Computed values

DFT (r2SCAN) gives tetragonal Al5P2AsSb2 in No. 119 a heat of formation of -0.48 eV per atom.
Experimentally, unstrained NiLaO3 (phase not stated) has a band gap of 0 eV (metallic, no gap). DFT (PBEsol) predicts that orthorhombic NiLaO3 in No. 74 (sheared by +1.5% between the [010] and [001] axes) has a computed band gap E_g of 0.00 eV.
DFT (r2SCAN) predicts that ZrCuSi in P-6m2 has a mean atomic volume of 15.9 A^3/atom.
rVV10 predicts that monoclinic SnHfSe2Te2 in No. 12 (+1% biaxial strain parallel to (100)) has a lowest Γ-point phonon frequency excluding acoustic modes (imaginary reported as negative) of 12.41 cm-1.